## MoTa2N3 [P-6]
GGA-PBE results
mass per unit volume: 12.16 g/cc
mean NN distance: 2.077 Å
unit-cell edge length a: 5.203 Å
c-axis lattice parameter: 2.911 Å
average distance from the Mo site to its 6 nearest neighbors: 2.173 Å

## FeNi [Pm-3m]
GGA-PBEsol results
remark: doubtful
mass per unit volume: 8.516 g/cc
measured: FeNi (tetrataenite, P4/mmm): density = 8.275 g/cm³ (calculated from cell)

## D022 NbAl3 [I4/mmm]
GGA-PBE results
mass per unit volume: 4.512 g/cc
mean NN distance: 2.723 Å
unit-cell edge length a: 3.850 Å
c-axis lattice parameter: 8.631 Å
average distance from the Nb site to its 12 nearest neighbors: 2.835 Å
measured: a = 3.841, c = 8.641 Å; NbAl3 (DO22, I4/mmm): density = 4.5 g/cm³ (approximate)

## HfZrSe4 [P4/mmm]
GGA-PBEsol results
mass per unit volume: 7.112 g/cc
mean NN distance: 2.806 Å
unit-cell edge length a: 4.589 Å
c-axis lattice parameter: 6.492 Å
average distance from the Hf site to its 8 nearest neighbors: 2.803 Å

## Al3InGaN5 [R3m]
LDA results
mass per unit volume: 6.110 g/cc
mean NN distance: 2.062 Å
unit-cell edge length a: 2.946 Å
c-axis lattice parameter: 36.40 Å
average distance from the Al site to its 6 nearest neighbors: 2.041 Å

## CdHgSeTe [Pm]
r²SCAN results
mass per unit volume: 6.681 g/cc
mean NN distance: 2.722 Å

## Hg2CaP2 [I4/mmm]
PBE+D3(BJ) results
mass per unit volume: 7.498 g/cc
mean NN distance: 2.633 Å
unit-cell edge length a: 4.101 Å
c-axis lattice parameter: 13.25 Å
avg. 1NN shell distance (P site): 2.138 Å

## GaN [Fmm2], pressure: 1.5 GPa
rVV10 results
mass per unit volume: 5.095 g/cc
mean NN distance: 1.868 Å
closest interatomic contact involving gallium: 1.868 Å
measured: GaN (wurtzite, P63mc) at ambient pressure: density = 6.09 g/cm³ (300 K)